monoclinic intermetallic Au$_3$Ag$_2$In$_2$Sn$_3$ in Pm by SevenNet-l3i5 (machine-learned potential) -> heat of formation -0.06 eV atom⁻¹